Within DFT (r2SCAN), Co4 Cu1 Fe1 Pd1 Pt5 in No. 6 is found to have a density of 14.75 g/cm³, a mean distance to the nearest neighbour of 2.632 Å, a lattice constant c of 11.00 Å, a β of the conventional cell of 90.12 °, a mean distance from Pt to its 12 nearest neighbours of 2.672 Å and a mean distance from Pd to its 12 nearest neighbours of 2.678 Å.